* Li3W2N5 (#80): r²SCAN cell volume per atom 13.5 Å3/atom
* Sr11Lu24HgO48 (#44): r²SCAN ρ 8.63 g/cm3, decomposition energy ΔEd (compound minus competing phases) 46 meV atom⁻¹, crystal binding energy relative to isolated atoms 6.63 eV per atom
* BaPtBi (#62): r²SCAN+rVV10 heat of formation -0.84 eV per atom
* ordered CdSiAs0.5P1.5 (#5): HSE06 theoretical band gap 1.88 eV
* SrNb2O4 (#57): the study of doping limits (r²SCAN, against HSE06's band edges) n-type doping limit below the conduction band minimum 0.35 eV, lowest Fermi level attainable by p-type doping, referenced to the VBM -1.84 eV
* eta2-CuAl (10-1) (#12): r²SCAN+rVV10 E_surf 1.66 J m-2
* ErLu2Fe9 (10-11) (#166): r²SCAN work function 3.22 eV
* Ca3Mg2Fe(CO3)6 (P-1): r²SCAN+U theoretical band gap 3.44 eV
* ErCrO3 (#62): r²SCAN+U+rVV10, without spin-orbit coupling, over all directions average electron effective mass 1.36 m_0
* FeIr4 (I4/m), (101) surface: r²SCAN+rVV10 E_surf 3.32 J m-2
* SmScSi (#139): r²SCAN ρ 5.20 g/cm3, decomposition energy ΔEd (compound minus competing phases) -29 meV atom⁻¹, N(EF) 0.52 per eV per atom
* CsK4Bi4 (C2/m): r²SCAN+rVV10 ρ 4.84 g/cm3, decomposition energy ΔEd (compound minus competing phases) 20 meV atom⁻¹, crystal binding energy relative to isolated atoms 2.11 eV per atom, N(EF) 0.30 per eV per atom